* BiB2O4F (P32), holes: r2SCAN + spin-orbit coupling (remark: The holes are so heavy that they may hop rather than move in bands, which the calculation assumes) thermopower S with 1e+18 carriers/cm³ at 300 K 775 μV K⁻¹, thermopower S with 1e+19 carriers/cm³ at 300 K 577 μV K⁻¹, thermopower S with 1e+20 carriers/cm³ at 300 K 380 μV K⁻¹, thermopower S with 1e+21 carriers/cm³ at 300 K 186 μV K⁻¹
* NaLaTiO4 (#129), positive charge carriers (holes): HSE06 + spin-orbit coupling (remark: The holes are so heavy that they may hop rather than move in bands, which the calculation assumes) thermopower S with 1e+18 carriers/cm³ at 300 K 800 μV K⁻¹, thermopower S with 1e+19 carriers/cm³ at 300 K 602 μV K⁻¹, thermopower S with 1e+20 carriers/cm³ at 300 K 404 μV K⁻¹, thermopower S with 1e+21 carriers/cm³ at 300 K 204 μV K⁻¹
* BaCa2S3 (#164), CB electrons: HSE06 + spin-orbit coupling thermopower S with 1e+18 carriers/cm³ at 300 K -502 μV K⁻¹, thermopower S with 1e+19 carriers/cm³ at 300 K -306 μV K⁻¹, thermopower S with 1e+20 carriers/cm³ at 300 K -129 μV K⁻¹, thermopower S with 1e+21 carriers/cm³ at 300 K -32 μV K⁻¹
* boron subphosphide (#166), positive charge carriers (holes): r2SCAN + spin-orbit coupling thermopower S with 1e+18 carriers/cm³ at 300 K 651 μV K⁻¹, thermopower S with 1e+19 carriers/cm³ at 300 K 454 μV K⁻¹, thermopower S with 1e+20 carriers/cm³ at 300 K 262 μV K⁻¹, thermopower S with 1e+21 carriers/cm³ at 300 K 87 μV K⁻¹